We ran r2SCAN on an O atom (bonded to 1 In, 1 Ga and 1 Zn; 3.85 Å from the defect) at interstitial H (charge -1; as a hydroxyl; nearest metals Ga at 2.4 Å, Zn at 2.5 Å, Zn at 2.9 Å, Zn at 2.9 Å and Ga at 3.1 Å) in amorphous InGaZnO4 generated with a cooling rate of 3 K/ps (remark: not checked against measurements; a learned potential made the glass; metals trap two of the electrons, and in HSE06 such forms are almost never as stable as charge +1; without the cell's charged background, about 0.2 eV higher per unit of positive charge; with the core hole its sign may differ) and found that its initial-state ΔBE(O 1s) vs. the O mean in the defect-free film is -0.08 eV and its initial-state ΔBE(O 1s) vs. the same atom without the defect is 0.22 eV.